Computed values

formula & system & functional & remark & result \\
\hline
fluorinated monoclinic HfO2(-111), with 18.3 F per nm² & surface Hf atom (bonded to 4 F and 4 O; 2.2 Å below the adsorbate-free surface's top heavy atom) beside intact adsorbed H2S, coverage 0.76 per nm² & r²SCAN ΔSCF on r²SCAN+rVV10 geometries & its lab check passed, but had no case like this; the surface is metastable, as it has a lower form; a bond of the surface opens; less sure for a transition metal in a compound & ΔE$_B$(Hf 4f7/2) relative to the substrate line 1.00 eV; Hf 4f7/2 initial-state shift vs. the substrate line 0.67 eV; final-state relaxation term in BE(Hf 4f7/2) − BE(substrate Hf 4f7/2) 0.33 eV \\
bare β-Si3N4(10-10) & Hf atom (bonded to 4 N, and to N of the surface) of intact adsorbed Hf(NMe2)4, coverage 0.76 per nm² & r²SCAN ΔSCF on r²SCAN+rVV10 geometries & not checked against measurements; at best metastable, as a reacted form is lower; a bond of the surface opens; less sure, as electrons probably drifted into a level that the hole pulls down; less sure for a transition metal in a compound & Hf 4f7/2 BE shift vs. Hf coordinated by 4 N in a free TDMAH molecule 2.48 eV; hafnium 4f7/2 core-level shift, final-state component, relative to Hf bonded to 4 N in gaseous TDMAH -1.02 eV \\